CuGaSi in P4/nmm, (001) plane strained biaxially by -3% by DFT-PBE → lattice parameter a 4.094 angstrom, c 5.741 angstrom, mass per unit volume 5.570 g/cc, mean nearest-neighbour distance 2.477 angstrom, minimum distance from Si to its nearest neighbors 2.426 angstrom, longest Si bond length in the first coordination shell 2.579 angstrom
AuPd₅Sn₂ in Amm2, under 4 GPa pressure by DFT-PBEsol → lattice parameter a 4.597 angstrom, unit-cell edge length b 5.680 angstrom, c 9.633 angstrom, mass per unit volume 12.76 g/cc, mean nearest-neighbour distance 2.765 angstrom, minimum distance from Au to its nearest neighbors 2.758 angstrom
HfN₃VZr in P3̄m1, P3̄m1 chemical order, 33% hetero-pairs by PET-MAD-S 1.6 (machine-learned potential) → cell volume per atom 11 Å3/atom
α-MnTe in P63/mmc, +1.6% biaxial strain in the (0001) plane by WC → total magnetic moment per atom 0.0 μB per atom
Ir2Pd in I4/mmm by PBE+SOC → mean density of states in a window of roughly ±0.2 eV centred on EF 1.220 states/eV per atom, average band velocity magnitude at EF 3.833 10⁵ m/s
Mo₄SSe₇ in Pm, +2.4% [100] uniaxial strain, lateral dimensions fixed by GFN1-xTB (tight binding) (remark: doubtful: it relaxed to a cell whose proportions differ from the given one's by over 8%) → conduction-band effective mass 0.96 mₑ
Ga2InP3 in P3m1 by HSE06@PBE → calculated direct band gap 1.820 eV
Cl₂CuNa in P4/mmm by PET-OMat-S (machine-learned potential) → C44 14.86 GPa